First-principles data

At the r2SCAN+D3(BJ)-ATM level, monoclinic In8P3As4Sb in Pm (remark: doubtful: it includes the strain energy of another functional's geometry) shows a formation energy of -0.33 eV per atom.
According to PET-MAD-S 1.6 (machine-learned potential), tetragonal Pd8Zn in I4/mmm has a formation energy of -0.17 eV per atom.
At the DFT (PBEsol) level, monoclinic La3YIn4O12 in Pm shows a formation energy of -2.57 eV per atom.
According to r2SCAN+rVV10, trigonal Mg2Be4S3Se3 in P3m1 (remark: doubtful: it includes the strain energy of another functional's geometry) has a formation energy of -1.19 eV per atom.
At the r2SCAN+SOC level, monoclinic W3VN4 in Pm shows a formation energy of -0.40 eV per atom.
According to DFT (PBEsol), Ta2PtTi3 in R-3m has a formation energy of -0.34 eV per atom.
At the DFT (PBEsol) level, monoclinic BAl6Sb3As4 in C2/m shows a formation energy of 0.12 eV per atom.
At the vdW-DF3-opt2 level, orthorhombic Cu2ZnSiSe2Te2 in Fmm2 shows a formation energy of -0.22 eV per atom.
At the AM05 level, tetragonal Ir2PdIn2Ga in I4mm (remark: doubtful: it includes the strain energy of another functional's geometry) shows a formation energy of -0.28 eV per atom.
At the RPA@r2SCAN level, tetragonal LaTiN2 in P4/mmm shows a formation energy of -1.31 eV per atom.
At the hybrid DFT (HSE06) level, rhombohedral TiVO3 in R3c (remark: not the ground state) shows a formation energy of -2.96 eV per atom.
At the hybrid DFT (HSE06) level, cubic PtCd2 in Fm-3m shows a formation energy of -0.31 eV per atom.
At the r2SCAN+rVV10 level, orthorhombic Mg3WP3 in Cmcm (remark: doubtful: it includes the strain energy of another functional's geometry) shows a formation energy of -0.18 eV per atom.
At the N12 level, monoclinic Cu2Te2S in C2/m shows a formation energy of 0.00 eV per atom.
At the PET-OMAD-S (machine-learned potential) level, hexagonal YCuAs in P6_3/mmc shows a formation energy of -0.93 eV per atom.
At the SevenNet-0 (machine-learned potential) level, rhombohedral Ba2Pt2Zn in R-3m shows a formation energy of -0.77 eV per atom.
According to rev-vdW-DF2, cubic HfRuIrAl in F-43m has a formation energy of -0.97 eV per atom.
At the hybrid DFT (HSE06) level, BaS3 in Aea2 shows a formation energy of -1.18 eV per atom.
At the DFT-LDA level, AlB2-type vanadium diboride shows a formation energy of -0.80 eV per atom. Measurements on it find a formation enthalpy of -203.76 kJ/mol (298 K).
At the WC level, Pb2SrS3 in P-3m1 shows a formation energy of -1.22 eV per atom.
According to TPSS, MoReSi in P-62m has a formation energy of -0.25 eV per atom.
According to GAM, trigonal SrCa2Te3 in P-3m1 has a formation energy of -1.28 eV per atom.
According to DFT (PBEsol), NaRbTe in P-62m has a formation energy of -0.76 eV per atom.
According to SCAN, cubic Zr3Ga in Pm-3n has a formation energy of -0.36 eV per atom.